First-principles data

At the MACE-MPA-0 (machine-learned potential) level, triclinic Ga3InK4S8 (P1, #1) shows a bulk modulus of 27 GPa. At the DFT-HSE06 level, tetragonal Cd2Hg2MgS5 (I-4m2, #119) shows an E_f of -0.7 eV per atom. According to LAK, rhombohedral BaClSbSr (R3m, #160) (remark: doubtful) has an average electron effective mass of 0.45 m_e. At the LDA+SOC level, the (110) tetragonal SeTeY2 surface (P4mm, #99) (8.7 Å film) shows an electron work function of 3.1 eV. At the DFT-r2SCAN level, orthorhombic CoMn4Ni3 (Fmm2, #42) (remark: not the ground state; doubtful) shows a V/N of 10 Å3/atom. At the PET-MAD-S 1.6 (machine-learned potential) level, orthorhombic AlGa2GeIn3Sb5 (Fmm2, #42) (far pair) shows a pair binding energy (negative = bound) of -0.025 eV. According to BEEF-vdW, rhombohedral Ag3Al6Zn2 (R-3m, #166) has a DOS within ~0.4 eV of EF of 0.332 states/eV per atom. At the r2SCAN+rVV10 level, the (100) tetragonal FeNi2Pt surface (I-4m2, #119) (3.6 Å film) shows a surface energy of 2.7 J m-2. According to DFT-PBEsol, Sn substituting for Mn in MnCo2Ge (Fm-3m) (1 in 8) has a substitution energy of 1.7 eV. According to DFT-HSE06, the (11-20) hexagonal Au4BaSr surface (P6/mmm, #191) (7.1 Å film) (remark: doubtful: it includes the strain energy of another functional's geometry) has a surface energy of 0.7 J m-2. At the DFT-HSE06 level, monoclinic C3Hf3N2Zr2 (Cm, #8) shows a DOS within ~0.4 eV of EF of 0.183 states/eV per atom. According to DFT-r2SCAN, the (100) surface of Ag2Zn3Ga2 (C2/m) (13.0 Å film) has a ⟨dNN⟩ of 2.674 Å, a separation of the film's two opposite outermost atomic planes of 11.69 Å and a minimum interatomic distance of 2.556 Å.